Crystal  Space group  System  Theory  Remark  Result
CuMgVO4  Cmcm  -  r2SCAN+SOC  The undoped crystal's own electrons and holes change the coefficient by 10 μV/K or more up to 10¹⁸ per cm³ at 900 K, and the second set's often at heavier doping and lower temperature too. Those values hang on the gap, and on giving electrons and holes the same relaxation time. r2SCAN usually makes a gap too narrow. HSE06 gives these bands a gap of 2.62 eV  thermoelectric power of the undoped crystal parallel to the a axis at 600 K 468 μV K⁻¹; thermoelectric power of the undoped crystal parallel to the a axis at 900 K 408 μV K⁻¹; Seebeck coefficient S_b of the undoped material at 600 K 1043 μV K⁻¹; Seebeck coefficient S_b of the undoped material at 900 K 752 μV K⁻¹; intrinsic Seebeck coefficient along the c axis at 600 K 51 μV K⁻¹; intrinsic Seebeck coefficient along the c axis at 900 K -9 μV K⁻¹
Zr3TiS8  R-3m  -  r2SCAN+SOC  The undoped crystal's own electrons and holes change the coefficient by 10 μV/K or more up to 10¹⁸ per cm³ at 600 K and up to 10¹⁹ at 900 K, and the second set's often at heavier doping and lower temperature too. Those values hang on the gap, and on giving electrons and holes the same relaxation time. r2SCAN usually makes a gap too narrow. HSE06 gives these bands a gap of 1.28 eV  n_i at 600 K 8.8e+16 per cm³; n_i at 900 K 2.2e+18 per cm³
Mg₃Ni₃PtO₈  R3̄m, #166  -  r2SCAN+U and HSE06  -  frequency of the most intense IR-active phonon 405 cm^-1; integrated molar absorption coefficient of the strongest IR band 3206 km/mol; IR intensity summed over all modes 7582 km/mol; ω_LO,max 668 cm^-1
Cs₃Y₂Br₉  R3̄c, #167  -  r2SCAN+rVV10  -  mean on-site force constant Φ_ii of Cs 17 N/m; mean on-site force constant Φ_ii of Y 155 N/m; mean on-site force constant Φ_ii of Br 54 N/m
Tm₂Si₂O₇  C2/m, #12  600 K  r²SCAN  -  frequency ω at which the normalized cumulative κ_L of 100 nm grains reaches 50% 76 cm^-1; frequency ω at which the normalized cumulative κ_L of 100 nm grains reaches 90% 415 cm^-1
K₂Ag₂GeS₄  Fddd, #70  300 K  r²SCAN  -  frequency ω at which the normalized cumulative κ_L of 100 nm grains reaches 50% 41 cm^-1; frequency ω at which the normalized cumulative κ_L of 100 nm grains reaches 90% 272 cm^-1
beta-GaO(OH)  Pmn2₁, #31  -  r²SCAN  -  ω_max 2968 cm^-1; maximum longitudinal phonon frequency at the Gamma point 2968 cm^-1; average phonon frequency 721 cm^-1; Debye temperature from the first moment of the phonon density of states 1383 K; largest frequency gap in the phonon band structure 1406 cm^-1; energy of zero-point lattice vibrations 134.1 meV atom⁻¹
TiTaO₄  I4₁md, #109  -  r2SCAN+U  -  root-mean-square displacement of Ti along one axis at 298 K 0.065 Å; root-mean-square displacement of Ta along one axis at 298 K 0.063 Å; root-mean-square displacement of O along one axis at 298 K 0.074 Å
Ag₂Ga₂GeO₆  C2/m, #12  -  r2SCAN+SOC  -  intrinsic conductivity per unit relaxation time (σ/τ) along the best-conducting principal axis at T = 900 K 0.0016 ×10¹⁸ per Ω m s; undoped electrical conductivity normalised by relaxation time τ (second principal axis, 900 K) 0.0012 ×10¹⁸ per Ω m s; undoped electrical conductivity over relaxation time along the third principal axis at 900 K 0.0012 ×10¹⁸ per Ω m s
ordered W₀.₂₅Mo₀.₇₅Se₂  P6̄m2, #187  600 K  r2SCAN+rVV10  -  κ_lat 17 W m⁻¹ K⁻¹; isotope-pure lattice thermal conductivity (LTC) 18 W m⁻¹ K⁻¹; κ_L at 100 nm grain size 9.8 W m⁻¹ K⁻¹; lattice thermal diffusivity 8.7 mm²/s; volumetric heat capacity at constant volume 1.96 MJ/(m³ K); anharmonic phonon line width in % of frequency (heat-capacity-weighted average) 0.61
Cu₂VO₃(AsO₄)  Cm, #8  -  r²SCAN  without LO-TO splitting  highest optical phonon frequency at Γ 963 cm^-1
FeScIn₂O₆  R3, #146  -  r2SCAN+U and HSE06  signs depend on the cell's orientation  piezoelectric stress coefficient e11 -0.09 C/m²; piezoelectric stress coefficient e14 -0.02 C/m²; piezoelectric stress coefficient e15 -0.37 C/m²; piezoelectric stress coefficient e22 -0.12 C/m²; piezoelectric stress coefficient e31 -0.26 C/m²; piezoelectric stress coefficient e33 -1.16 C/m²